| crystal | space group | case | method | work function φ [eV] |
|---|---|---|---|---|
| OPRhY | P4/nmm | (100) surface, 3.9 Å film | MS-B86bl | 4.45 |
| BNbV | I4/mmm | (001) surface, 19.5 Å film | rVV10+SOC | 4.05 |
| Ag₂Au₄Ca | I4/mmm | (101) surface, 12.8 Å film | rev-vdW-DF2 | 4.88 |
| AgAl₂PtTi₂ | P6̄m2 | (112̄0) surface, 4.4 Å film | DFT (r2SCAN) | 4.58 |
| TiTa | P4/mmm | (101) surface, 10.3 Å film | DFT (r2SCAN) | 3.43 |
| MgSc2Au4In | R-3m | (11-20) surface, 7.0 Å film | DFT (PBEsol) | 4.06 |
| Ca8Rh | Fm-3m | (111) surface, 6.4 Å film | r2SCAN+SOC | 2.78 |
| LaRhSi₂ | Cmcm | (001) surface, 6.3 Å film | SOGGA | 3.80 |